First-principles data

compound & symmetry & system & theory & remark & result \\
\hline
beta-BeO & - & +1% equibiaxial strain in (100) & DFT-PBEsol & - & harmonic mean of the directional hole effective masses 1.223 mₑ; median photon energy of the optical transitions 13.58 eV; E$_{strained}$ − E$_{unstrained}$ 1.700 meV atom⁻¹; ⟨σ$_{∥}$⟩ (tension positive) 4.079 GPa \\
C$_{2}$H$_{6}$Hg$_{2}$O$_{6}$S$_{2}$ & C2/c & at p = 1.5 GPa & r2SCAN+D3(BJ) & doubtful & harmonic mean of the directional hole effective masses 1.199 mₑ \\
C$_{2}$H$_{12}$F$_{6}$N$_{6}$Ti & C2/m & -1.2% equibiaxial strain in (001) & rVV10 & doubtful & harmonic mean of the directional hole effective masses 2.371 mₑ \\
Si$_{2}$N$_{2}$O & Cmc2$_{1}$ & strained +1.2% in shear between [100] and [010] & LAK & - & harmonic mean of the directional hole effective masses 2.384 mₑ \\
cubic BaTiO$_{3}$ & Pm$\bar{3}$m & at p = 12 GPa & DFT (LDA) & doubtful & harmonic mean of the directional hole effective masses 0.561 mₑ \\
AuPF$_{6}$ & F$\bar{4}$3m & - & DFT (LDA) & doubtful & harmonic mean of the directional hole effective masses 3.270 mₑ \\
Sc2InGaO6 & R3 & +0.75% uniaxial strain along [11-20] & DFT-PBEsol & doubtful & harmonic mean of the directional hole effective masses 1.955 mₑ \\
AlSnTe$_{3}$ & P$\bar{3}$1m & fixed AlGeTe$_{3}$ cell & r2SCAN+D3(BJ) & - & harmonic mean of the directional hole effective masses 0.461 mₑ \\